[one-shot HSE06 on r2SCAN+rVV10 orbitals and geometries] slab model of the monoclinic Hf0.5Zr0.5O2 (010) surface (P21/c, free-standing, 12 cation layers), Hf and Zr ordered on alternating planes, unpassivated (remark: this method missed its lab check; the k-mesh can miss a band edge): ionisation energy (from the bulk band edge, face with the higher vacuum level) = 8.91 eV, ionisation energy (from the bulk band edge, face with the lower vacuum level) = 8.83 eV
[r2SCAN+rVV10] slab model of the monoclinic ZrO2 (100) surface (P21/c, free-standing, 6 cation layers), added O coverage of 1 per 28 Å² on each face, bound as peroxide (remark: the same calculation in HSE06 missed its lab check; the k-mesh can miss a band edge): ionisation energy (from the bulk band edge, mean of both faces) = 7.88 eV
[r2SCAN+rVV10] freestanding HfO2 membrane with (111) faces and 3 cation layers, derived from the centrosymmetric Pbcn polymorph, indexed with a = 4.9 Å, b = 5.7 Å, c = 5.2 Å, no adsorbates (remark: not checked against measurements; it may have no barrier to the lower form; only metastable; the k-mesh can miss a band edge): ionisation energy (mean of both faces) = 7.04 eV, electron affinity (mean of both faces) = 2.48 eV, computed band gap (counting any surface states) = 4.56 eV